First-principles data

crystal  space group  method  remark  top zone-centre optical mode [cm⁻¹]
Mg₄Te₂I₃Br  #8  HSE06+D3(BJ)  without LO-TO splitting  307
SnInTi₄C₂  #187  PET-OMAD-S (machine-learned potential)  without LO-TO splitting  636
GaRh₂V  #139  MACE-MPA-0 (machine-learned potential)  without LO-TO splitting  190
Nb2Cr3Fe  R-3m  MACE-MPA-0 (machine-learned potential)  without LO-TO splitting  273